According to GGA-PBEsol, orthorhombic BiPd2SrP (No. 42) has a lattice constant a of 6.255 Å, a cell length b of 6.267 Å, a c-axis lattice parameter of 10.85 Å, a mass density of 8.439 g cm⁻³, an average nearest-neighbor distance of 2.649 Å and an average distance from Bi to its 5 nearest neighbors of 2.784 Å.
At the GGA-PBEsol level, a neutral Zn-on-Ga antisite in CdZnGa4O8 (F-43m) (28-atom cell) shows a total spin moment per cell of 0.999 μ_B and a maximum atom-resolved spin moment of 0.127 μ_B.